Computed values

Q: What does DFT-HSE06 give for monoclinic Cl3O8Rb3S2Sn2 (C2/m, no. 12)?
A: The theoretical bandgap energy is 3.9 eV.

Q: What does r2SCAN+U give for rhombohedral CrGaO6V2 (R3, no. 146)?
A: The effective density of states at the valence band edge at 300 K is 6.2e+20 cm⁻³, the energy separation to the next valence band of the same spin is 0.00 eV and the separation of the valence-band edges of the two spin channels is 1.20 eV.

Q: What does DFT-r2SCAN give for rhombohedral O12RuY6 (R-3, no. 148)?
A: The occupation n_4d per Y atom is 1.2, the VBM-referenced center of mass of the occupied Y 4d partial DOS is -2.51 eV, the occupation n_4d per Ru atom is 5.4, the VBM-referenced center of mass of the occupied Ru 4d partial DOS is -4.59 eV, the occupation n_2p per O atom is 4.9 and the VBM-referenced center of mass of the occupied O 2p partial DOS is -2.07 eV.

Task: estimate the DFT-r2SCAN result for tetragonal Hf4MnN5 (I4/m, no. 87).
Answer: bulk elastic modulus 260 GPa

Q: What does DFT-r2SCAN give for orthorhombic CaNi2Si (Cmcm, no. 63)?
A: The Ni–Si nearest-neighbor distance is 2.28 Å and the Ca–Si nearest-neighbor distance is 2.95 Å.

Task: estimate the DFT-r2SCAN result for orthorhombic yttrium barium copper oxide (Pmmm, no. 47).
Answer: Vzz at the Ba nucleus 10.5 ×10²¹ V/m², ηQ(Ba) 0.97, Ba quadrupolar coupling magnitude 59.9 MHz, highest NQR transition frequency for Ba 34.3 MHz, Vzz at the Y nucleus -2.08 ×10²¹ V/m² and ηQ(Y) 0.83

Q: What does r2SCAN+rVV10 give for monoclinic C14H10Br2CuN4 (P2_1/c, no. 14)?
A: The shear modulus is 8.1 GPa, the E-modulus is 21.2 GPa, the Poisson's coefficient ν is 0.30, the crystal density is 2.26 g/cm³, the B is 14.1 GPa and the universal anisotropy index A^U is 3.2.

Q: What does DFT-r2SCAN give for Y4P2SeS (P2/m)?
A: The spectral reflectance R(λ) at 450 nm is 23 %, the spectral reflectance R(λ) at 550 nm is 14 %, the spectral reflectance R(λ) at 633 nm is 5 % and the spectral reflectance R(λ) at 650 nm is 6 %.

Q: What does DFT-r2SCAN give for orthorhombic CaInMg2 (Pmmn, no. 59)?
A: The absorptive part of the interband relative permittivity at 3 eV is 9.0 and the absorptive part of the interband relative permittivity at 5 eV is 3.1.

Task: estimate the DFT-r2SCAN result for orthorhombic AgCaLaPt (Amm2, no. 38).
Answer: volume per atom 26 Å3/atom

Task: estimate the r2SCAN+rVV10 result for orthorhombic tetrafluoroammonium tetrafluoroborate (Pbcm, no. 57).
Answer: m*_DOS (electrons) 3.8 m0, effective density of states at the conduction band edge at 300 K 1.9e+20 cm⁻³, energy separation to the next conduction band 0.03 eV, effective mass of a hole (m*h) 42 m0, mh* (DOS) 28 m0 and effective density of states at the valence band edge at 300 K 3.7e+21 cm⁻³

Q: What does DFT-r2SCAN give for hexagonal Mg5Rh2 (P6_3/mmc, no. 194) (remark: metallic, and in good metals electrons carry most of the heat)?
A: The bulk/shear modulus ratio is 2.25, the longitudinal sound velocity is 5.34 km/s, the transverse sound velocity is 2.82 km/s, the mean sound velocity vm is 3.15 km/s, the ΘD is 358 K and the glass limit of κ_lat is 0.89 W/mK.